Calculated properties

Compound & Space group & Theory & Remark & Mixing energy relative to Tl$_2$CdGeSe$_4$ and In$_2$CdGeSe$_4$ in the I$\bar{4}$2m structure [meV/atom] \\
\hline
TlInCdGeSe$_4$ & I222 & rev-vdW-DF2 & doubtful: the cell and its end members may not have kept one structure & 0.855 \\